DD-r2SCAN predicts that a vacant indium site complexed with substitutional lithium on the zinc site in IGZO (InGaZnO4) (space group P2/m, no. 10) (ordered-cation cell, In site, coordination number 6 (O), d_avg = 2.19 Å, M = 2 μB (q = -2), M = 1 μB (q = -3)) (remark: one charge is never the lowest (negative U); the pair isn't bound at some charges) has a triple acceptor level (-2/-3) above E_v of 2.13 eV and a triple acceptor level (-2/-3) below E_c of 1.95 eV.
HISS predicts that interstitial Fe in 4H-SiC (space group P63mc) (net spin 0 μB at charge +2 and 1 μB at charge +1, in a metastable form at charge +1) (remark: a lower electronic state was found; this method missed its lab check) has a double donor level (+2/+1) above E_v of 1.39 eV and a double donor level (+2/+1) below E_c of 2.29 eV.
dielectric-dependent range-separated hybrid r2SCAN predicts that Br on Se's site in free-standing monolayer 1T-ZrSe2 (remark: a shallow level, mostly set by the cell's size; depends on the cell's size; such values missed their lab check) has a donor level (+1/0) above E_v of 1.30 eV, a donor level (+1/0) below E_c of 0.52 eV and a Fermi-level position of the +1/0 charge-state transition, with the vacuum level as zero of -5.20 eV.
DD-r2SCAN gives substitutional lead on the silicon site in alpha-quartz silica (N↑ − N↓ equivalent to 0 μB at q = 0 and 1 μB at q = -1) an acceptor level (0/-1) above E_v of 6.51 eV and an acceptor level (0/-1) below E_c of 4.07 eV.